hexagonal tantalum nitride TaN [P6̄2m], V_Ta–S complex, lowest-energy Ta site, S coordinated by 1 Ta and 3 N; RPBE on rescaled r2SCAN geometries (remark: not checked against measurements; the small cell strains the interstitial, raising its energy; includes the vacancy's move to another kind of site); ZPE-uncorrected E_bind(S_i–vacancy) with attraction taken as positive: 1.83 eV; Eb(S–vacancy) for interstitial S (positive = bound, incl. r²SCAN ZPE): 1.87 eV